First-principles data

Formula, System, Theory, Remark, R_line/R_Cu (1 nm liner) in a 10 nm wide trench, R_line/R_Cu (1 nm liner) in a 20 nm wide trench, R_line/R_Cu (1 nm liner) in a 50 nm wide trench
a polycrystalline CsCl-type NiAl interconnect line with a 1 nm nonconducting liner, "trench twice as deep as wide, 295 K, diffuse walls, grains as long as the conductor is wide", r2SCAN + a Boltzmann-Landauer line model, not checked against measurements; some of the line model's inputs missed their lab checks; the comparison may favor copper; the grain boundaries' resistance may not be converged; the grain boundaries' resistance may depend on the cell, 2.27, 2.44, 2.72
polycrystalline fcc Al interconnect line with a 1 nm nonconducting liner, "depth-to-width ratio 2, at 295 K, specularity p = 0, grain length equal to conductor width", r2SCAN + a Boltzmann-Landauer line model, not checked against measurements; some of the line model's inputs missed their lab checks; the comparison may favor copper, 1.20, 1.21, 1.24
polycrystalline θ-CuAl2 interconnect line with no liner, "depth-to-width ratio 2, at 295 K, specularity p = 0, grain length equal to conductor width", r2SCAN + a Boltzmann-Landauer line model, not checked against measurements; some of the line model's inputs missed their lab checks; the comparison may favor copper; the grain boundaries' resistance may not be converged, 1.61, 2.13, 2.64
polycrystalline C11b MoSi2 interconnect line with no liner, "depth-to-width ratio 2, at 295 K, specularity p = 0, grain length equal to conductor width", r2SCAN + a Boltzmann-Landauer line model, not checked against measurements; some of the line model's inputs missed their lab checks; the comparison may favor copper; the grain boundaries' resistance may depend on the cell; the grain boundaries' resistance may not be converged, 29.0, 31.8, 27.2